First-principles data

1. rhombohedral In5N4P [R3m], -2.25% strain applied along the [0001] axis: PET-OMat-S (machine-learned potential) frequency of the lowest Γ-point optical mode (negative values denote imaginary frequencies) 37.20 1/cm
2. orthorhombic rubidium copper vanadium sulfide RbCu2VS4 [Ama2], +6.75% shear, axes [100] and [010]: HSE06 frequency of the lowest Γ-point optical mode (negative values denote imaginary frequencies) 41.04 1/cm